Computed values

Y₂AsPo₅ (Amm2, #38) | r²SCAN+rVV10 | hyperbolic bandwidth 1.07 eV | C* (CIE L*C*h) 14 | lightness L* 74 | a* (CIE 1976 L*a*b*) 10 | CIE 1976 colour parameter b* 9 | smallest eigenvalue of the plasma frequency tensor 0.63 eV